Calculated properties

We ran r2SCAN+rVV10 on BiErS3 (Pnma) and found that its bulk modulus is 65 GPa. We ran r2SCAN meta-GGA on a (001) slab of Al3Ni2Si (I4/mmm) (spin polarization neglected) and found that its work function is 4.80 eV. When a (110) slab of PdCs2Si5Se4S8 (I4/mcm) is calculated with r2SCAN meta-GGA, the surface energy is 0.07 J/m2. We ran r2SCAN meta-GGA on a (112) slab of Ni2NbTa3 (Cmmm) (spin polarization neglected) and found that its work function is 4.20 eV. We ran r2SCAN meta-GGA on double perovskite ReSr2LiO6 (I4/m) and found that its density is 6.33 g/cm³ and its cohesive energy is 5.55 eV/atom. We ran r2SCAN meta-GGA on orthorhombic CaZrO3 (Pnma) and found that its formation energy is -3.60 eV/atom. As measured, it has a formation enthalpy of -1766.9 kJ/mol, or -3.6625 eV/atom (298 K). We ran r2SCAN meta-GGA on Ti2RbO4 (P-1) and found that its volume is 14.0 Å³/atom. When WNaS3 (P-1) is calculated with r2SCAN+rVV10, the formation energy is -0.85 eV/atom. We ran r2SCAN meta-GGA on Nb2C (Pbcn) and found that its volume is 14.0 Å³/atom. When SnBeF4 (Pnma) is calculated with r2SCAN+rVV10, the computed least direct gap is 4.79 eV. When Si4BC4P (R3m) is calculated with G₀W₀@r2SCAN, the computed least direct gap by G0W0 with spin-orbit coupling is 3.14 eV and the computed excess of the least direct gap over the band gap by G0W0 with spin-orbit coupling is 1.98 eV. We ran r2SCAN meta-GGA on Zn2CdF6 (Pbcn) and found that its magnetic moment is 0.00 μB/atom. When Ti3SrO7 (P21/m) is calculated with r2SCAN meta-GGA, the volume is 12.2 Å³/atom. We ran r2SCAN meta-GGA on In15Ag48P (P-6m2) and found that its shear modulus is 26 GPa and its Young's modulus is 71 GPa. We ran r2SCAN meta-GGA on Er6MgGe2S14 (P3) and found that its density is 5.65 g/cm³ and its energy above competing phases is 11 meV/atom. When Er6MgGe2S14 (hexagonal, P63) is measured, the density is 5.706 g/cm³ (calculated from lattice parameters). We ran r2SCAN+rVV10 on W4VMnSe12 (P1) and found that its largest atomic moment is 2.74 μB, its magnetisation is 0.00 T and its size of the spin polarisation at Fermi level is 38 %.